2H-BaNiO₃ (P6₃/mmc, No. 194), germanium substitutional on oxygen, 1-in-18 replacement; r2SCAN meta-GGA; calculated largest gap near EF: 0.287 eV; calculated ε(lowest unoccupied) − ε(highest occupied): 0.287 eV
CaTi2Ir3 (P4/mmm), neutral Ir interstitial, 54-atom cell; r2SCAN meta-GGA (remark: doubtful); electronic density of states near the Fermi level (within about 0.4 eV): 0.504 states/eV per atom
Cs₂Ca₂PAs (P4mm, No. 99); DFT (PBEsol); ε∞ (isotropic average): 6.163; mean long-wavelength refractive index: 2.482
Zn₂CdHgTe₂Se₂ (C2, No. 5); r2SCAN meta-GGA; enthalpy of formation: -0.5 eV/atom
AgCu₂GaS₄ (I-42m, No. 121), tin substitutional on gallium, 1-in-4 replacement; r2SCAN meta-GGA; cell length a: 5.465 Å; lattice parameter c: 10.49 Å; ⟨dNN⟩ (dopant site, 4-fold coordination): 2.427 Å; volume change per atom: 1.826 %
Y3Pd12In (P4/mmm); BEEF-vdW; electronic density of states near the Fermi level (within about 0.4 eV): 0.579 states/eV per atom
Hf₄SnSe₈Te₂ (P3m1, No. 156), arsenic substitutional on tellurium (site 1 of 2), 1-in-6 replacement; r2SCAN meta-GGA; electronic density of states near the Fermi level (within about 0.4 eV): 0.110 states/eV per atom
Cd2SeTe (Pmn21), (100) surface, 8.9 Å film; r2SCAN+rVV10 (remark: doubtful: it includes the strain energy of another functional's geometry); surface energy per unit area: 0.4 J m-2